DFT results

Crystal  Symmetry  System  Theory  Median heat-carrier MFP [nm]  Median v_g (heat carriers) [km/s]  Median phonon scattering time for heat-carrying modes [ps]
Sr2Ca3As4  P21/c  at 600 K  r2SCAN+rVV10  9.7  2.4  3.8